With r²SCAN, we obtain for a neutral O interstitial in Ca3TaO6 [R-3] (40-atom host supercell, chemical potentials taken from the elemental phases) a formation energy of -0.86 eV. Calculations on a neutral Sb vacancy defect (site 1 of 3) in Ba2Pd3AgSb4 [P-4m2] (30-atom host supercell, chemical potentials taken from the elemental phases) with r²SCAN yield a formation energy of 1.31 eV. With PBEsol, we obtain for a neutral Sn vacancy defect in Mg2Au4Sn [C2/m] (42-atom host supercell, chemical potentials taken from the elemental phases) (remark: doubtful) a formation energy of 0.65 eV. Calculations on a neutral Ga-on-Zn antisite in SrYZn2Ga2 [P-3m1] (24-atom cell, from the pure elements) with HSE06 (remark: doubtful: it includes the strain energy of another functional's geometry) yield a formation energy of -0.19 eV. Calculations on a neutral Ga-on-Sb antisite (site 2 of 2) in Ga3Al3As4Sb2 [Pmm2] (24-atom cell, from the pure elements) with r²SCAN yield a formation energy of 1.67 eV. With LAK, we obtain for a neutral Ta-on-Si antisite defect in TaNb2SiC4 [P3m1] (32-atom host supercell, chemical potentials taken from the elemental phases) (remark: doubtful: it includes the strain energy of another functional's geometry) a formation energy of -0.53 eV. With HSE06, we obtain for a neutral La vacancy defect (next to 3 As, 1 Se and 2 Te) in La6As3TeSe2 [P-1] (36-atom host supercell, chemical potentials taken from the elemental phases) (remark: doubtful: it includes the strain energy of another functional's geometry) a formation energy of 3.35 eV. With PBEsol, we obtain for a neutral Co-on-Ni antisite defect in Co2Pt3Ni [P-3] (36-atom host supercell, chemical potentials taken from the elemental phases) a formation energy of -0.01 eV. With r²SCAN, we obtain for neutral Cu at an interstitial site in MgMn2Cl6 [C2/m] (36-atom host supercell, chemical potentials taken from the elemental phases) (remark: not the ground state; doubtful: it includes the strain energy of another functional's geometry) a formation energy of 2.85 eV. Calculations on a neutral Zn vacancy (site 2 of 6) in BeZn6S4Te3 [Cm] (28-atom cell, from the pure elements) with r2SCAN+D3(BJ) yield a formation energy of 2.61 eV. With optB88-vdW, we obtain for a neutral Ir interstitial in BaIrGa2 [P63/mmc] (32-atom host supercell, chemical potentials taken from the elemental phases) (remark: doubtful: it includes the strain energy of another functional's geometry) a formation energy of 1.42 eV. Calculations on a neutral Fe-on-Ga antisite defect in Sc3FeGa3Sn2 [P-62m] (27-atom host supercell, chemical potentials taken from the elemental phases) with PBEsol yield a formation energy of 0.86 eV.